DFT results

TASK predicts that Cd2SiGeN4 (I-4) has a directional harmonic mean hole mass ⟨1/m<sub>h</sub>*⟩⁻¹ of 1.093 m_e.
optB86b-vdW gives PbB<sub>2</sub>S<sub>3</sub>F<sub>2</sub> (P31m, trigonal) (remark: doubtful) a directional harmonic mean hole mass ⟨1/m<sub>h</sub>*⟩⁻¹ of 0.553 m_e.
vdW-DF-cx+U predicts that CuNb<sub>2</sub>O<sub>6</sub> (P-1, triclinic) (remark: not the ground state; doubtful) has a directional harmonic mean hole mass ⟨1/m<sub>h</sub>*⟩⁻¹ of 1.388 m_e.
PBEsol+U predicts that CdY<sub>2</sub>O<sub>4</sub> (Cmcm, orthorhombic) (remark: doubtful) has a directional harmonic mean hole mass ⟨1/m<sub>h</sub>*⟩⁻¹ of 0.924 m_e.
r²SCAN gives Sr<sub>2</sub>TaNbF<sub>14</sub> (Pm, monoclinic) a directional harmonic mean hole mass ⟨1/m<sub>h</sub>*⟩⁻¹ of 4.082 m_e and a highest Γ-point phonon frequency of the simulation cell of 658.9 1/cm.
LDA gives Mg<sub>2</sub>PbSiAs<sub>4</sub> (I-4, tetragonal) a directional harmonic mean hole mass ⟨1/m<sub>h</sub>*⟩⁻¹ of 0.175 m_e.
r2SCAN+D3(BJ)+SOC predicts that Ca<sub>3</sub>PIBr<sub>2</sub> (P4/mmm, tetragonal) has a directional harmonic mean hole mass ⟨1/m<sub>h</sub>*⟩⁻¹ of 0.408 m_e.
HLE16 predicts that ordered Sn<sub>0.1</sub>Si<sub>0.9</sub> (Imm2, orthorhombic) has a directional harmonic mean hole mass ⟨1/m<sub>h</sub>*⟩⁻¹ of 0.320 m_e.
MS0 predicts that Mg2Pb2SnS5 (R3m) has a directional harmonic mean hole mass ⟨1/m<sub>h</sub>*⟩⁻¹ of 0.304 m_e.
r²SCAN gives ordered Al<sub>0.25</sub>Ga<sub>0.75</sub>Se (C2, monoclinic) (remark: doubtful) a directional harmonic mean hole mass ⟨1/m<sub>h</sub>*⟩⁻¹ of 0.665 m_e.
r²SCAN predicts that KLi2P (R3m) (remark: doubtful) has a directional harmonic mean hole mass ⟨1/m<sub>h</sub>*⟩⁻¹ of 0.621 m_e.
r2SCAN+D4+SOC gives ordered Ga<sub>0.2</sub>Al<sub>0.8</sub>As (Cm, monoclinic) a directional harmonic mean hole mass ⟨1/m<sub>h</sub>*⟩⁻¹ of 0.234 m_e.
mBEEF predicts that NaLiTe (P4/nmm, tetragonal) has a directional harmonic mean hole mass ⟨1/m<sub>h</sub>*⟩⁻¹ of 0.564 m_e.
PBEsol gives RbLiCu<sub>2</sub>Br<sub>4</sub> (I222, orthorhombic) a directional harmonic mean hole mass ⟨1/m<sub>h</sub>*⟩⁻¹ of 1.180 m_e, a G<sub>Hill</sub> of 5.03 GPa, a Young's modulus (Voigt–Reuss–Hill average) of 13.12 GPa, a Voigt-Reuss-Hill Poisson ratio ν<sub>VRH</sub> of 0.305 and a polycrystalline longitudinal elastic wave velocity v<sub>l</sub> of 2.136 km/s.
EV93 gives Au<sub>2</sub>SnS<sub>2</sub>Se (Cmc2<sub>1</sub>, orthorhombic) a directional harmonic mean hole mass ⟨1/m<sub>h</sub>*⟩⁻¹ of 1.111 m_e.
HLE16 gives LiCaBi (P6<sub>3</sub>mc, hexagonal) a directional harmonic mean hole mass ⟨1/m<sub>h</sub>*⟩⁻¹ of 0.714 m_e.
vdW-DF3-opt1 predicts that Sr2MgI6 (C2/m) has a directional harmonic mean hole mass ⟨1/m<sub>h</sub>*⟩⁻¹ of 0.690 m_e.
HSE06 gives Ag<sub>2</sub>GaBSe<sub>3</sub>S (P1, triclinic) (remark: doubtful) a directional harmonic mean hole mass ⟨1/m<sub>h</sub>*⟩⁻¹ of 0.714 m_e.
mBJ gives Y<sub>2</sub>SnMoO<sub>8</sub> (I-4, tetragonal) (remark: doubtful) a directional harmonic mean hole mass ⟨1/m<sub>h</sub>*⟩⁻¹ of 3.856 m_e.
PBEsol gives Pt<sub>2</sub>Cl<sub>5</sub>F<sub>3</sub> (Cm, monoclinic) (remark: doubtful) a directional harmonic mean hole mass ⟨1/m<sub>h</sub>*⟩⁻¹ of 2.224 m_e.
HSE06 gives Mg2PbSnTe4 (P2/m) (remark: doubtful: the gap is so narrow that the bands may be inverted) a directional harmonic mean hole mass ⟨1/m<sub>h</sub>*⟩⁻¹ of 0.275 m_e.
SCAN+rVV10 predicts that BeCd<sub>2</sub>Zn<sub>2</sub>Se<sub>5</sub> (Imm2, orthorhombic) has a directional harmonic mean hole mass ⟨1/m<sub>h</sub>*⟩⁻¹ of 0.286 m_e.
r²SCAN gives ZrHgSe2 (R3m) a directional harmonic mean hole mass ⟨1/m<sub>h</sub>*⟩⁻¹ of 1.033 m_e.
r²SCAN gives Al<sub>2</sub>CS (I-42d, tetragonal) (remark: doubtful) a directional harmonic mean hole mass ⟨1/m<sub>h</sub>*⟩⁻¹ of 0.520 m_e.